Calculated properties

Q: What does RPBE//rev-vdW-DF2 give for the reaction Ru(CH2CHCH2)2(cod)* → Ru(cyclo[CCH2CH2CHCHCH2CH2CH])(CH2CHCH2)2* + H* on Ru(0001) precovered with 10.1 H per nm² (1.59 nm² cell, cod: 1,5-cyclooctadiene) (remark: the search may have missed a lower arrangement of the layer; any barrier to entering the layer is left out)?
A: The apparent activation energy relative to the gas-phase reactant is 2.46 eV.

Task: estimate the DLPNO-CCSD(T)/CBS//B3LYP-D4 plus ωB97M-V/SMD solvation result for aqueous Si-N acid hydrolysis of SiF3-NHSiH3 (SiN cluster model) with H3O⁺ (1 extra explicit H2O, etchant concentration 1 mol/L, stepwise via adduct) (remark: this method missed its lab check; with so few waters the separated reactants lie too high, so the etchant seems too reactive).
Answer: complexation free energy at 25 °C (reactant complex minus separated reactants) 34.2 kJ/mol, first transition-state free energy referenced to the reactants at infinite separation (silicon–oxygen bond formation, 25 °C) 51.8 kJ/mol, relative Gibbs energy of intermediate 1 (adduct, 25 °C, separated reactants = 0) 8.3 kJ/mol, free energy of the hydrogen-transfer transition state TS2 with respect to the isolated reactants at 25 °C 34.6 kJ/mol, G(INT2, adduct) − G(separated reactants) at 25 °C 15.5 kJ/mol and Gibbs free energy of the third transition state (Si–N cleavage with 2 H transfers) relative to the separated reactants at 25 °C 40.2 kJ/mol

Q: What does a collision-limit estimate on PBE0-D3(BJ) give for the gas-phase reaction Ti(OMe)3(OiPr) → Ti(OMe)3 + OiPr (remark: not checked against measurements)?
A: The log10 of the upper-bound first-order rate constant (s⁻¹) in the high-pressure limit at 200 °C is -22.3, the log10 of the upper-bound first-order rate constant (s⁻¹) in the high-pressure limit at 300 °C is -14.8 and the log10 of the upper-bound first-order rate constant (s⁻¹) in the high-pressure limit at 400 °C is -9.6.

Task: estimate the HSE06 on r2SCAN+rVV10 geometries result for antipolar orthorhombic (Pbca) HfO2 with Be on 3.12% of the cation sites and compensating vacancies on 1.56% of the O sites (clamped to the polar phase's (001) plane at +2% biaxial strain, in its own lowest orientation, one quasi-random Hf31BeO63 cell) (remark: not checked against measurements).
Answer: computed bandgap energy (counting any defect levels) 5.29 eV

Task: estimate the RPBE//rev-vdW-DF2 result for the reaction Cu(P(CH3)3)Cp(g) + [Al(CH3)2Cl]2(g) → Cu(s) + AlCp(g) + Al(CH3)Cl2(g) + P(CH3)3(g) + 3 CH3(g) (remark: this method missed its lab check, putting depositions too far uphill).
Answer: E_elec(products) − E_elec(reactants) 6.48 eV, Gibbs reaction energy at 200 °C, all gases at 1 bar each 3.34 eV, Gibbs reaction energy at 300 °C, all gases at 1 bar each 2.77 eV and Gibbs reaction energy at 400 °C, all gases at 1 bar each 2.21 eV

Task: estimate the r²SCAN result for a nitrogen–nitrogen defect pair (N_O–N_O) in cubic Y2O3 (q = +4, point group C1).
Answer: d(N–N) at the defect 1.124 Å and total spin moment m_spin 0 Bohr magnetons

Q: What does r²SCAN give for an oxygen–silicon defect pair (O_i–Si_Zr) in monoclinic ZrO2 (charge +1, at a 3-fold site of O, C1 symmetry, local vibrational mode: the only one, mainly a stretch of O-O) (remark: its lab check passed, but had no case like this)?
A: The harmonic wavenumber shift Δν on substituting ¹⁸O for ¹⁶O at the defect's oxygen site is -29.7 1/cm and the ν_harm(¹⁸O) − ν_harm(¹⁶O) for substitution of one oxygen atom 1.35 Å from the O of the defect is -29.4 1/cm.

Q: What does r2SCAN with HSE06 band edges give for carbon on the oxygen site (C_O) in corundum-type Ga2O3 (remark: an unsure finite-size correction; the host's gap may be too narrow)?
A: The transition level (6+/4+) above E_v is 1.84 eV and the transition level (6+/4+) below E_c is 2.80 eV.

Task: estimate the rev-vdW-DF2 result for Ti(CH3CH(CH3)O)4(g) + 4SiH3Cl(g) = TiSi2(s) + 4CH3C(CH3)O(g) + 2SiCl2(g) + 8H2(g) (remark: this method missed its lab check, putting depositions too far uphill).
Answer: E_elec(products) − E_elec(reactants) 7.77 eV, Gibbs reaction energy at 200 °C, all gases at 1 bar each 0.88 eV, Gibbs reaction energy at 300 °C, all gases at 1 bar each -0.35 eV and Gibbs reaction energy at 400 °C, all gases at 1 bar each -1.58 eV

Task: estimate the DD-PBE0 on HSE06 geometries result for cadmium on the silicon site (Cd_Si) in alpha-quartz SiO2 (charge -1, spin 1/2, about C1 symmetry, nucleus: Si with 4 O at 1.60 to 1.66 Å, 1.66 Å from the atom with the most spin) (remark: the isotropic part lacks core polarization).
Answer: isotropic HFCC of ²⁹Si 41.1 MHz and anisotropic HF interaction constant b for ²⁹Si (defined by A∥ = a + 2b) -0.89 MHz

Task: estimate the r²SCAN result for a Ga atom (with a share of the trapped electrons; neighbours O at 1.90, 1.93 and 1.95 Å; nearest metal Ga at 2.41 Å; 3.92 Å from the defect) at interstitial H (charge -1; as a hydroxyl; nearest metals Zn at 2.5 Å, Ga at 2.5 Å, Ga at 2.6 Å, Ga at 2.6 Å and Ga at 2.8 Å) in amorphous Ga-Zn oxide (Ga:Zn = 5:1) (remark: such values missed their lab check; a learned potential made the glass; metals trap two of the electrons).
Answer: ⁷¹Ga QCC (C_Q) -28.7 MHz and EFG tensor asymmetry 0.27

Q: What does r2SCAN on r2SCAN+rVV10 geometries give for an N atom (bonded to 2 H and C, and to Al of the surface) of intact adsorbed MeNH2 on clean (0001)-oriented α-Al2O3 surface (areal coverage of 0.73 per square nanometer)?
A: The net Bader charge of the nitrogen atom in the ground state is -1.32 e, the N Bader charge (core-hole state, incl. hole charge) is -1.29 e and the Bader electrons gained by the adsorbate upon core-hole creation (overestimates the charge transfer) is 0.11.